Calculated properties

DFT-PBEsol gives magnesium nickel palladium telluride (MgNi2Pd9Te2) (P4mm, #99) a volume per atom of 15.5 A^3/atom. DFT-r2SCAN predicts that manganese titanium telluride (Mn3TiTe4) (P-43m, #215) has a volume per atom of 32.2 A^3/atom. r2SCAN+rVV10 gives Bi4O6S4 (C2, #5) a volume per atom of 17.2 A^3/atom. DFT-r2SCAN predicts that SrW2O7 (P1) has a volume per atom of 14.6 A^3/atom.